Calculated properties

With GAM, we obtain for the Ta_Hf defect (site 3 of 4) in monoclinic ordered HfS0.25Se1.75 (#6) (1 of 8 replaced) (remark: doubtful) a total spin moment m_s of the cell of 1 Bohr magnetons and a highest spin moment of any atom of 0.485 Bohr magnetons.